Calculated properties

| compound | symmetry | functional | formation energy from the elements [eV/atom] | observed |
|---|---|---|---|---|
| MgTa2N4 | Pnma | r²SCAN | -1.2 | - |
| As₂S₅ | Fdd2 | r²SCAN+rVV10 | -0.1 | As2S5 (amorphous): formation enthalpy -34.76 kcal/mol (298 K) |
| BaMg₂SbAs | Pnma | HSE06+D3 | -1.0 | - |
| TaNb₂Se₅ | P2₁/m | r²SCAN+rVV10 | -1.0 | - |
| Fe2GaMoO6 | R3 | r²SCAN+U | -1.8 | - |
| AuSe₃ | P2/c | optB86b-vdW | 0.0 | - |
| NbB₆ | R-3m | r²SCAN | -0.3 | - |
| Ba₃Cu₂Ga | P6₃/mcm | r²SCAN | -0.2 | - |
| Y₈Si | C2/m | r²SCAN | -0.2 | - |
| Ag2HfGeO5 | Pnma | r²SCAN | -1.9 | - |
| ZrB₃ | P-3m1 | r²SCAN | -0.7 | - |
| Nb2Mn2Al | C2/m | r²SCAN | -0.2 | - |